DFT results

Compound & System & Theory & Remark & Isotropic hyperfine parameter A_iso of ¹⁴N [MHz] & Nitrogen-14 anisotropic hyperfine parameter (A∥ − a)/2 [MHz] \\
\hline
wurtzite AlN & N_i-Ge_Al complex, charge -1, spin 1/2, about Cs symmetry, nucleus: N with 3 Al at 1.87 to 1.89 Å and 1 Ge at 1.96 Å, 1.96 Å from the atom with the most spin, mean of 2 alike & r²SCAN on HSE06 geometries & this charge is never the stable one; in a test radical the isotropic part was over 25% off the all-electron value & 54.5 & 6.14 \\